Computed values

With MACE-MPA-0 (machine-learned potential), we obtain for Sr2HfTiO6 (I4/m) (+1% uniaxial strain along [110]) a V/N of 13.2 A^3/atom.